Within ωB97M-V/SMD//B3LYP-D4, the third transition state in the aqueous cleavage of the Ge-Si bond of Ge(SiH3)(OH)2-SiH3 (a cluster model of SiGe) by OH⁻ with N(CH3)4⁺ (3 further explicit waters, etchant at 1 mol/L, its parts already together, associative path; at this point: H transfer) is found to have a charge of the central Ge in Knizia's intrinsic atomic orbital scheme of 1.29 e and a leaving Si atom charge (IAO) of -0.02 e.